Computed values

According to HSE06, La on Hf's site next to interstitial H in HfO2 [Pca21] (charge -1, spin 1/2, about C1 symmetry, nucleus: Hf with 7 O at 2.00 to 2.29 Å and 1 H at 2.21 Å, 2.21 Å from the atom with the most spin) (remark: this charge is never the stable one; the electron may be partly the host's own) has a net spin on the atom (in its Voronoi cell) of 0.045 electrons, a net p spin on the atom (in its PAW sphere) of 0.003 electrons and a net d spin on the atom (in its PAW sphere) of 0.046 electrons.